Calculated properties

amorphous SiO2 with a surface OH density of 4.1 nm⁻², etch step (*O)2Si(OH)2 + HCOOH(g) → (*O)Si(OCHO)(OH)2 + *OH (HCOOH breaking the Si-O back bond; once the site has reacted with 1 H2O), reaction site: Si, initial bonds to O: 1.61, 1.63, 1.63 and 1.63 Å, bond broken: 1.63 Å, cell area: 1.45 nm²; transition-state theory on r2SCAN+rVV10 (remark: this method missed its lab check on barriers; one patch of a glass that a learned potential made; one site of one small amorphous model; the surface is metastable, as it has a lower form); log10 of the rate of crossing the barrier in s⁻¹ (from the gas at 1 Torr, per free site, 250 °C) -4.6; log10 of the rate of crossing the barrier in s⁻¹ (from the gas at 1 Torr, per free site, 600 °C) -2.4; log10 of the rate constant of crossing the barrier in s⁻¹ (from the adsorbed state, 25 °C) -10.7; log10 of the rate constant of crossing the barrier in s⁻¹ (from the adsorbed state, 250 °C) -0.9; log10 of the rate constant of crossing the barrier in s⁻¹ (from the adsorbed state, 600 °C) 4.3